HSE06-D3(BJ)//r²SCAN+rVV10 run on OH-terminated α-cristobalite SiO2(101) with 4.9 OH nm⁻² as single silanols, reaction O-H* + O-Sn(NMe2)3* → (O)2Sn(NMe2)2* + HNMe2 (later ligand exchange; following O-H* + Sn(NMe2)4 → O-Sn(NMe2)3* + HNMe2; the grafted Sn is bonded to one O of the surface), slab area 1.63 nm² per cell finished: calculated gap of the thin slab with its surface states (before the step) = 4.55 eV, highest occupied level of the slab (before the step, relative to vacuum) = -5.78 eV, lowest unoccupied level of the slab (before the step, relative to vacuum) = -1.24 eV, calculated gap of the thin slab with its surface states (after the step, with any gaseous product gone) = 4.42 eV, highest occupied level of the slab (after the step, with any gaseous product gone, relative to vacuum) = -6.17 eV, lowest unoccupied level of the slab (after the step, with any gaseous product gone, relative to vacuum) = -1.74 eV